First-principles data

HISS run on HfZrTaCu (I4/mmm) finished: volume = 19 Å3/atom